DFT results

[PBEsol] VTa [Cmmm, No. 65] (remark: doubtful: it includes the strain energy of another functional's geometry): formation enthalpy = 0.10 eV atom⁻¹
[PBE] AgCa2Si [Amm2, No. 38]: formation enthalpy = -0.34 eV atom⁻¹
[PBE] NbYBe2Si2 [P-3m1, No. 164], (11-20) surface, film 3.7 angstroms in thickness: surface formation energy = 1.94 J/m²
[optB86b-vdW] GeSiCSn [R3m, No. 160], (11-20) surface, film 7.4 angstroms in thickness: ionization energy = 4.64 eV
[PBE] ordered In0.75Ga0.25Te [I422, No. 97]: formation enthalpy = -0.25 eV atom⁻¹
[PBEsol] NbTa2N3 [P-62c, No. 190]: C33 = 687.0 GPa, C44 = 196.7 GPa
[PBE] marcasite-type cobalt ditelluride, Zn incorporated on the Co sublattice (Zn_Co), substituted fraction x = 1/8: a-axis lattice constant = 5.383 Å, b lattice parameter = 6.379 Å, c-axis length = 3.957 Å, mean dopant-site bond length (CN = 6) = 2.765 Å, relative variation of the volume per atom = 3.024 %
[PBEsol] ordered PbS0.8Se0.2 [C2/m, No. 12], neutral S self-interstitial (S_i), vs. pure elements, 30 atoms/cell: defect formation energy = 1.32 eV
[PBE+D3(BJ)] ordered W0.5Mo0.5S0.5Se1.5 [P3m1, No. 156], I incorporated on the S sublattice (I_S), substituted fraction x = 1/4: ΔE_sub = 1.76 eV
[PBE0+D3(BJ)] Cu2O [Pn-3m], (111) surface, 12.2 Å film: CBM depth below vacuum = 3.17 eV [experiment: Cu2O (Pn-3m): electron affinity = 3.1 eV (approximate value)]
[PBE] WLa2O6 [R-3, No. 148]: formation enthalpy = -2.93 eV atom⁻¹ [experiment: WLa2O6 (phase not stated): formation enthalpy = -3.233 eV/atom]
[WC] NiTaSi [F-43m, No. 216], (110) surface, film 7.9 angstroms in thickness: average DOS within approximately ±0.2 eV of the Fermi level = 0.403 states/eV per atom
[LDA] Cs2SnCl6 (cesium hexachlorostannate) [Fm-3m, No. 225]: calculated max. energy gap near EF = 2.404 eV, calculated highest occupied to lowest unoccupied eigenvalue gap = 2.320 eV [experiment: band gap = 3.9 eV (vacancy-ordered double perovskite)]
[PBEsol] ordered Hf0.5Zr0.5C [P-6m2, No. 187], (11-20) surface, film 8.3 angstroms in thickness: mean distance to the closest neighbouring atom = 2.228 Å, film thickness t from the outermost nuclear positions = 6.630 Å, shortest interatomic contact = 2.142 Å
[PBE] Ga2InLi2As [P3m1, No. 156]: average DOS within approximately ±0.4 eV of the Fermi level = 0.253 states/eV per atom
[PBE+rVV10L] hcp Ru [P63/mmc], (10-10) surface, 9.3 Å film: average DOS within approximately ±0.2 eV of the Fermi level = 1.285 states/eV per atom
[LDA+U] AlFeBi2O6 [R3, No. 146]: magnetization M = 0.50 μ_B/atom
[PET-MAD-S 1.6 (machine-learned potential)] WNb2CN2 [P3m1, No. 156], neutral vacant Nb site (Va_Nb) (next to 6 N), vs. pure elements, 24 atoms/cell: defect formation energy = 2.66 eV
[PBE] Al2GaAs3, (010) surface slab, film thickness ~12 Å, {110}-oriented with respect to the parent cubic axes, P in place of the outermost As: ionization energy = 5.25 eV
[PBEsol] rutile tin dioxide, (100) surface, film 7.2 angstroms in thickness (remark: doubtful: it includes the strain energy of another functional's geometry): surface formation energy = 1.31 J/m²
[HSE06] InGaSe2 [P-6m2], Pb substituting for In, 12.5% Pb: calculated highest occupied to lowest unoccupied eigenvalue gap = 0.000 eV
[PBEsol] Ti2Pt2GeSi [R3m], B substituting for Si, 1 in 4: a-axis lattice constant = 4.132 Å, c-axis length = 20.34 Å, mean dopant-site bond length (CN = 4) = 2.487 Å, relative variation of the volume per atom = -1.294 %
[PBE] ReNCl4 (rhenium nitride tetrachloride) [I4, No. 79], neutral vacant Cl site (Va_Cl), vs. pure elements, 24 atoms/cell (remark: doubtful: it includes the strain energy of another functional's geometry): defect formation energy = 1.25 eV
[PBE] In2BrI [Amm2], (010) surface, 11.6 Å film: ionization energy = 4.89 eV
[r2SCAN+rVV10] In2TeS [Pmn21], (100) surface, 6.3 Å film: CBM depth below vacuum = 4.78 eV
[LDA] SiO2 (silica) [P1, No. 1], neutral vacant Si site (Va_Si) (site 3 of 4), Si-rich limit, 24-atom supercell (remark: doubtful: it includes the strain energy of another functional's geometry): defect formation energy = 14.73 eV
[PBE] Al2CoRu [P4/mmm, No. 123], (110) surface, film 4.1 angstroms in thickness: average DOS within approximately ±0.2 eV of the Fermi level = 1.441 states/eV per atom
[LAK] C14 Al2Hf [P6_3/mmc, No. 194], neutral vacant Hf site (Va_Hf), 36-atom simulation cell: average DOS within approximately ±0.4 eV of the Fermi level = 0.314 states/eV per atom
[HSEsol] ordered In0.5Al0.5As0.5Sb0.5 [R3m, No. 160], (11-20) surface, film 6.5 angstroms in thickness: CBM depth below vacuum = 4.66 eV
[PBE] ordered Ge0.5Si0.5O2 [P2_12_12, No. 18]: a-axis lattice constant = 4.245 Å, b lattice parameter = 4.697 Å, c-axis length = 5.264 Å, mass density = 5.212 g/cm3, mean distance to the closest neighbouring atom = 1.828 Å, shortest interatomic contact = 1.802 Å
[PBE+D3] rock-salt lithium hydride, (110) surface, film 5.6 angstroms in thickness: CBM depth below vacuum = 1.14 eV
[r2SCAN] ordered K0.5Na0.5SbO3 [R3, No. 146]: electron effective mass m* = 0.43 m_e